Simulation summary

## Pd6Au2Ga (P42/mnm)
r²SCAN results
imaginary dielectric function ε_2 (interband only) at 0.5 eV: 73
imaginary dielectric function ε_2 (interband only) at 0.75 eV: 42
imaginary dielectric function ε_2 (interband only) at 1 eV: 35
imaginary dielectric function ε_2 (interband only) at 1.25 eV: 28
imaginary dielectric function ε_2 (interband only) at 1.5 eV: 24
imaginary dielectric function ε_2 (interband only) at 2 eV: 18